{"compound": "a free-standing (112) film of 8 cation layers cut from tetragonal (P42/nmc) ZrO2", "system": "indexed on a 3.6 × 3.6 × 5.2 Å cell, with 1 × (3 O replaced by 2 N) on each face per 37 Å² cell", "method": "one-shot HSE06 on r2SCAN+rVV10 orbitals and geometries", "remark": "not checked against measurements; it may have no barrier to the lower form; only metastable", "surface energy (mean of both faces, relative to the crystal and free NH3 and H2O at 0 K) [J/m²]": 3.25, "energy relative to the bulk monoclinic (P21/c) phase and free NH3 and H2O at 0 K [meV per cation]": 1033.2, "energy change from the bare film (per 3 O replaced by 2 N, taking up NH3 and giving off H2O, negative if favorable) [eV]": 3.786, "change in ionisation energy from the bare film (from the bulk band edge, mean of both faces) [eV]": -0.22}
{"compound": "unsupported (100) nanosheet comprising 6 cationic layers of antipolar Pbca-HfO2", "system": "Miller indices referred to a 10.0 × 5.2 × 5.0 Å cell, 1 HF adsorbed per 26 Å² surface cell on each side", "method": "r2SCAN+rVV10", "remark": "not checked against measurements", "surface energy (mean of both faces, relative to the crystal and free HF at 0 K) [J/m²]": 0.79, "energy relative to the bulk monoclinic (P21/c) phase and free HF at 0 K [meV per cation]": 240.7, "energy of the crystal that it was cut from relative to the bulk monoclinic (P21/c) phase [meV per cation]": 24.0, "energy change from the bare film (per HF taken up, negative if favorable) [eV]": -2.591}